Task: estimate the HISS+SOC result for ReW<sub>2</sub>Ni<sub>12</sub> (#87) (remark: doubtful: it includes the strain energy of another functional's geometry).
Answer: energy relative to the composition-weighted average of ReNi<sub>4</sub> and WNi<sub>4</sub> in their I4/m forms -1.169 meV atom⁻¹